## Hg2VO3(011) slab in P-1
r2SCAN meta-GGA results
surface energy: 0.37 J/m2

## Cs2Au3 in Immm
r²SCAN, from the optical spectrum results
plasma energy of the free electrons: 3.16 eV

## Zn5Ga5SbAs4S5 in Pmm2, carriers: holes
HSE06 hybrid DFT results
hole mass in HSE06, in the lightest direction: 0.09 mₑ
assured density-of-states mass of the holes in HSE06: 0.56 mₑ
complexity factor of the holes in HSE06: 3.8
assured complexity factor of the holes in HSE06: 3.8
least vertical distance from the holes' band to the next, near its edge, in HSE06: 0.75 eV

## Cs4Cu6O5 in P6_3/m
r²SCAN+U results
net moment: 0.00 μB/atom

## LiTaCoGa in F-43m
r²SCAN+rVV10 results
volume: 12.5 Å³/atom

## trirutile magnesium bismuthate
r²SCAN+rVV10 results
volume: 12.6 Å³/atom

## Tl2Sb2O(PO4)2 in P1
r2SCAN meta-GGA results
net moment: 0.00 μB/atom

## AgMg4V3O12 in I-42d
r2SCAN meta-GGA results
density: 3.98 g/cm³
energy above competing phases: 7 meV/atom
cohesive energy: 5.51 eV/atom

## La4NdRu4As2P2O6 in I4mm
r2SCAN meta-GGA results
density: 6.96 g/cm³
energy above competing phases: 53 meV/atom
states at Fermi level: 0.26 per eV per atom

## GaAlO3 in Pna2_1
r2SCAN meta-GGA results
energy of formation: -2.68 eV/atom

## Zn3Sb2Se6 in I-43m
r2SCAN meta-GGA results
net moment: 0.00 μB/atom

## WTc3 in P63/mmc
r2SCAN meta-GGA results
net moment: 0.00 μB/atom

## Si3B4O12 in P1
r²SCAN+rVV10 results
energy of formation: -2.75 eV/atom

## FePdP6 in C2/m
r²SCAN with spin-orbit coupling results
band gap by r2SCAN with spin-orbit coupling: 0.00 eV

## Bi2GeTeO8 in P-1
r²SCAN+rVV10 with the gap of HSE06, with independent particles results
highest principal long-wave refractive index: 2.24
energy of the single oscillator that stands for its dispersion: 8.4 eV

## KZr2Ni2Bi3 in P3m1
r2SCAN meta-GGA results
net moment: 0.00 μB/atom